First-principles data

Calculations on Zn(C$_{2}$H$_{5}$)(hfac)/Ru(0001) (hfac: hexafluoroacetylacetonate) with optB88-vdW//rev-vdW-DF2 (remark: the same calculation in rev-vdW-DF2 missed its lab check on binding energies) yield a ΔG$_{ads}$ (harmonic approximation, 200 °C, 10 Pa) of -1.47 eV, a ΔG$_{ads}$ (harmonic approximation, 300 °C, 10 Pa) of -1.15 eV and a ΔG$_{ads}$ (harmonic approximation, 400 °C, 10 Pa) of -0.83 eV.